{"compound": "Eu₃Gd(PO₄)₄", "space_group": "Cm", "method": "r²SCAN", "absolute difference between majority- and minority-spin VBM energies [eV]": 0.21, "opposite-spin CBM relative to the overall CBM [eV]": 3.84}
{"compound": "SrAmO₄", "space_group": "Pbcm", "method": "r²SCAN", "absolute difference between majority- and minority-spin VBM energies [eV]": 1.08, "opposite-spin CBM relative to the overall CBM [eV]": 1.41}